{"formula": "ordered Ti2Ge0.5Si0.5", "sg": "I422", "xc": "PET-OMat-S (machine-learned potential)", "bulk modulus B_0 [GPa]": 134}
{"formula": "Hf2WCu", "sg": "P4/mmm", "xc": "DFT (PBEsol)", "single-crystal elastic constant C13 [GPa]": 115.2, "single-crystal elastic constant C33 [GPa]": 195.1, "single-crystal elastic constant C44 [GPa]": 72.28, "Poisson's ratio (Hill)": 0.328, "longitudinal wave speed c_L in a polycrystal [km/s]": 4.020, "transverse acoustic velocity v_T in polycrystalline form [km/s]": 2.035}
{"formula": "Cu6SnMoSe4S4", "sg": "Imm2", "xc": "HSE06 hybrid DFT", "calculated direct band gap [eV]": 1.390, "direction-averaged hole mass m_h (harmonic mean) [m0]": 0.473}
{"formula": "Na2InI3", "sg": "Immm", "xc": "r2SCAN meta-GGA", "average volume per atom [Å^3/atom]": 37.1}
{"formula": "Cr2In intermetallic", "sg": "I4/mmm", "xc": "SCAN", "mean density of states in a window of roughly ±0.2 eV centred on E_F [states/eV per atom]": 0.735, "average Fermi velocity [10⁵ m/s]": 3.530}
{"formula": "rubidium potassium lanthanum bromide (RbK2LaBr6)", "sg": "R3", "case": "on the lattice of RbK2LaI6", "xc": "HSE06 hybrid DFT", "calculated direct band gap [eV]": 5.405}
{"formula": "WGaAl2 intermetallic", "sg": "I4/mmm", "xc": "HSE06 hybrid DFT", "average volume per atom [Å^3/atom]": 14.9}
{"formula": "ZnZrIrNi intermetallic", "sg": "F-43m", "case": "on the lattice of MgZrIrNi", "xc": "SevenNet-l3i5 (machine-learned potential)", "wavenumber of the lowest-lying optical phonon at the Brillouin zone centre (negative if imaginary) [cm-1]": 55.71}